Computed values

* BaMnBiF (P4/nmm), (101) surface, ending in Ba over MnF, from the bulk band edges: hybrid DFT (HSE06) ionisation energy 2.85 eV
* CaFe3O(PO4)3 (P21/m), (001) surface, ending in O over O and P, from the bulk band edges: r²SCAN+U ionisation energy 8.37 eV
* ordered W0.5Mo0.5Se2 (P-6m2, #187), (0001) surface plane, terminated by Se over Mo, from the bulk band edges: hybrid DFT (HSE06) ionisation energy 5.24 eV
* Zr4Sr3BaO12 (Pm, #6), (010) surface plane, terminated by 2 O over 2 Zr, from the bulk band edges: hybrid DFT (HSE06) ionisation energy 6.41 eV
* ZnCu2SiTe2Se2 (C2, #5), (001) surface plane, terminated by half a plane of Zn over Te, from the bulk band edges: DFT (r2SCAN) ionisation energy 4.92 eV
* GaCuTeS (Cc, #9), (110) surface plane, terminated by Te over Ga, from the bulk band edges: hybrid DFT (HSE06) ionisation energy 5.37 eV
* hexagonal MoSi2, (10-10) surface plane, terminated by Mo over 2 Si, from the bulk band edges: hybrid DFT (HSE06) ionisation energy 3.52 eV
* MgRh2SnO6 (R3), (10-11) surface, ending in half a plane of O over Rh, O, O and Sn, from the bulk band edges: hybrid DFT (HSE06) ionisation energy 6.65 eV
* AgLaSrTe3 (Cmcm, #63), (010) surface plane, terminated by Sr over 2 Te, from the bulk band edges: r²SCAN+rVV10 ionisation energy 3.85 eV
* CdCu2GeTeSe3 (Cm, #8), (110) surface plane, terminated by half a plane of Cd over Se, from the bulk band edges: r²SCAN+rVV10 ionisation energy 5.04 eV
* Hg2(H4TeO6)(H6TeO6)·2H2O (P-1), (010) surface, ending in H (out of HO) over O (out of HO), H (out of HO), H, O (out of HO) and O, from the bulk band edges: hybrid DFT (HSE06) ionisation energy 5.97 eV
* Ca2MnAl2Si3O12(OH) (P21/m), (001) surface, ending in Ca (out of CaO) over 2 O, 2 O (out of O2H), SiO, Si, Mn, O, CaO, O, O, Si, 2 O, 2 Al, 2 O, Si, O, O, CaO, O, Mn, Si, SiO, O2H, 2 O, O, CaO and 2 Al, from the bulk band edges: r²SCAN+U ionisation energy 5.85 eV